CuPdO2 (Pmna) was studied in r2SCAN meta-GGA, where its site magnetic moment (max.) equals 0.58 μ_B, its saturation magnetization equals 0.00 T and its lowest energy among non-FM spin configurations, referenced to FM equals -50.2 meV per magnetic atom.
ZrH3(BH4) (P-43m) was studied in r²SCAN+D4, where its D_calc equals 2.77 g/cm3 and its ΔE vs. competing phases equals 386 meV/atom.